Simulation summary

At the r2SCAN level, Zr2InN MAX phase(10-11) (outermost layer half a layer of N, subsurface In) shows a surface energy of 1.58 J/m².
According to r2SCAN, monoclinic La2Mo3O12(010) (#15) (outermost layer 4 O, subsurface 2 O) has a surface energy of 0.49 J/m².
According to r2SCAN, double perovskite Ba2YSbO6(111) (outermost layer half a layer of Y, subsurface BaO3) has a surface energy of 1.68 J/m².
According to r2SCAN, tetragonal WO3(001) (#113) (outermost layer half a layer of O, subsurface W) has a surface energy of 0.47 J/m².
At the r2SCAN level, orthorhombic TbIrSi(001) (#62) (outermost layer Tb, subsurface Si) shows a surface energy of 1.81 J/m².
At the r2SCAN level, orthorhombic Mn3B4(112) (#71) (outermost layer B, subsurface MnB) shows a surface energy of 2.21 J/m².
According to r2SCAN, orthorhombic GdRhSi(100) (#62) (outermost layer half a layer of Gd, subsurface half a layer of Gd and Rh) has a surface energy of 1.63 J/m².
According to r2SCAN+U, the (11-20) surface of SrNi2F6 (P-31m) (ending in 2 F over F) has a surface energy of 0.75 J/m².
At the r2SCAN+rVV10 level, tetragonal Ba4HfAs4(210) (#137) (outermost layer Ba (out of BaAs), subsurface As (out of BaAs), Ba (out of BaAs), As (out of BaAs), Ba (out of BaAs), Hf, As (out of BaAs) and BaAs) shows a surface energy of 0.59 J/m².
At the r2SCAN level, the (100) surface of YbNi4Cd (F-43m) (ending in half a plane of Cd over 2 Ni) shows a surface energy of 1.80 J/m².
At the r2SCAN level, orthorhombic MoCr2C(100) (#63) (outermost layer MoCr2C, subsurface MoCr2C) shows a surface energy of 3.65 J/m².
According to r2SCAN, orthorhombic HfNb2C2(103) (#71) (outermost layer Nb, subsurface HfC2) has a surface energy of 2.19 J/m².